| compound | symmetry | system | functional | atomic volume [Å^3/atom] |
|---|---|---|---|---|
| Hf1 O8 Ta3 | Pmmm | -4.5% uniaxial deformation along [010] | PET-MAD-S 1.6 (machine-learned potential) | 11.6 |